According to BEEF-vdW on rescaled rev-vdW-DF2 geometries, S in place of one Co atom 4.0 Å below the ferromagnetic Co(0001) surface (remark: the same calculation in rev-vdW-DF2 missed its lab check on pure metals) has a substitution energy (S taken from gaseous H2S minus H2, Co returned to ferromagnetic solid Co) of 0.81 eV. According to r²SCAN-D4/SMD//B3LYP-D4 with no outer waters and a literature proton hydration energy, the formation of [HfCl3(OH)3]²⁻ from [HfCl2(OH)4]²⁻, Cl⁻ and H⁺ in aqueous solution with release of H2O (remark: not checked against measurements, and ωB97M-V/SMD's mean absolute error on binding constants is 8.1 log units) has a log10 of the equilibrium constant at 25 °C of 11.3. At the r²SCAN+rVV10 level, the removal of one surface atom as NH3(g) on HF/GaN(10-10) (3.0 molecules nm⁻² adsorbed on the clean surface) (0.99 nm² surface cell) (remark: not checked against measurements; an upper bound) shows a removal energy (at the easiest site found, with any ligands taken from the surface) of 6.21 eV. At the HSE06 ΔSCF on r²SCAN+rVV10 geometries level, a surface F atom (bonded to 2 Ti; 0.6 Å below the surface's top heavy atom; one of 6 alike) of fluorinated rutile TiO2(110), with 5.2 terminal F and 5.2 bridging F per nm² (remark: its lab check passed, but had no case like this; one of several forms of this termination; the surface is metastable, as it has a lower form) shows a core-level F 1s binding energy (from the vacuum level, calibrated to one measured line) of 692.44 eV. At the r²SCAN ΔSCF level, fluorine on the oxygen site complexed with zinc on the tin site in rutile SnO2 (space group #136) (charge -1, atom: Zn with 5 O at 1.99 to 2.11 Å and 1 F at 2.37 Å, part of the defect) (remark: such values missed their lab check, which had only other elements) shows a core-level Zn 2p binding-energy shift (relative to Zn on Sn's site at charge -2) of 0.70 eV, an initial-state part of the Zn 2p shift (relative to Zn on Sn's site at charge -2) of 0.71 eV and a final-state (screening) part of the Zn 2p shift (relative to Zn on Sn's site at charge -2) of -0.01 eV. At the r²SCAN level, aluminum on the carbon site in C1 W2 (space group #162) (most stable of the symmetry-inequivalent sites) shows a Bader charge of Al of 1.82 e, a magnetic moment of Al of 0.0 μB, a relaxation volume of 11.6 Å³ and a shortest Al-W distance of 2.33 Å. At the optB88-vdW//r²SCAN+rVV10 level, the reaction [C2H4S2]H* + HfCl4 → [C2H4S2]HfCl3* + HCl at a full inhibitor layer of 1,2-ethanedithiol (bound by ethanedithiol + NH2* → C2H5S2* + NH3; 3.4 per nm²) on amorphous Si3N4 surface with 4.3 NH2 nm⁻² and 4.3 NH nm⁻² (1.16 nm² supercell) (remark: not checked against measurements; its edge-sharing tetrahedra may be unusually reactive; one patch of a glass that a learned potential made; the reference layer relaxed to a lower form; the slab has a lower form) shows a transition-state energy (relative to the separated reactants) of -0.20 eV, an activation barrier (from the adsorbed state) of 1.06 eV, a reaction energy (from the separated reactants to the adsorbed products) of -0.24 eV and a reaction energy (from the separated reactants to the separated products) of -0.01 eV. At the HSE06 level, a vacancy of B next to a vacancy of N in h-BN (space group P63/mmc) (at the measured lattice, charge -1, spin 1/2, about C2v symmetry, nucleus: N with 3 B at 1.44 to 1.50 Å, 2.48 Å from the atom with the most spin, mean of 2 alike) shows an isotropic ¹⁴N hyperfine coupling a of 8.85 MHz, an axial ¹⁴N hyperfine coupling b (A∥ = a + 2b) of 1.28 MHz, a quadrupole coupling eQVzz/h of ¹⁴N of 0.32 MHz, a field-gradient asymmetry η of 0.37, a net spin on the atom (in its Voronoi cell) of 0.021 electrons and a net s spin on the atom (in its PAW sphere) of 0.003 electrons.